Compound & Case & Theory & Remark & Post-reaction bond distance R(Sb-Si) of the newly formed bond [angstrom] & Post-reaction bond distance R(H-Si) of the newly formed bond [angstrom] \\
\hline
clean Si(001)-2×1 & reaction SbH3(g) → SbH2* + H* (dissociative adsorption) at facing atoms of two dimer rows (bare Si and bare Si), 2.36 nm² cell & r2SCAN+rVV10 & a state with two lone dangling bonds may have a lower, spin-polarized form & 2.60 & 1.49 \\